DFT results

crystal  space group  functional  remark  formation enthalpy [eV atom⁻¹]
V2ZrCrN4  Pmmm  HSE06  -  -1.27
Gd2TaNbO8  P2  SevenNet-l3i5 (machine-learned potential)  -  -3.15
CoRu3Ni3  Imm2  HSE06  doubtful: the cell isn't fully relaxed  0.09
ordered ZrSe0.5Te1.5  Pm  r²SCAN  doubtful: it includes the strain energy of another functional's geometry  -1.19
Cu3Se2Cl2  I2_13  r²SCAN  -  -0.28
In3AsSb2  Cmc2_1  r²SCAN  -  -0.07
Zr8Au  I4/mmm  r²SCAN+SOC  -  -0.09
BaAuGa2  R-3m  HSE06  doubtful: it includes the strain energy of another functional's geometry  -0.51
CsTiSeS2  P-1  GAM  doubtful: it includes the strain energy of another functional's geometry  -0.99
CaAu3Sn3  P2_1/m  r²SCAN  -  -0.35
GaAl2Se3  C2/m  r²SCAN  doubtful: it includes the strain energy of another functional's geometry  -0.79
Sc3Mn2IrSnGe2  Amm2  TPSS  doubtful: it includes the strain energy of another functional's geometry  -0.62